ordered MgI1.25Br0.75, nanosheet, under an in-plane biaxial strain of +4.5% / HSE06@PBE / ionization energy 7.4 eV
ordered W0.5Mo0.5S1.5Se0.5, nanosheet / r²SCAN (remark: doubtful) / ionization energy 6.1 eV